Formula, System, Theory, Remark, "Infrared intensity (per cell, field normal to the surface) [km/mol]"
α-cristobalite SiO2(101) surface with 4.9 single silanol groups per nm², "band of the bend of OH bonded to Si (mixed with the Si-O stretch of OH bonded to Si; motion of the slab's own bonds; the lower in wavenumber of 2 such; 2 modes per cell) at the reacting site after the step La-O-H* + HfCl4 → La-O-HfCl3* + HCl (earlier: LaCp3 binds at O-H and loses Cp as CpH, then H2O replaces the grafted group's Cp with OH, releasing CpH (twice)), 1.6 nm² per periodic cell", rev-vdW-DF2, "not checked against measurements; the product may have lower forms; less sure, as it couples to atoms that were held", 77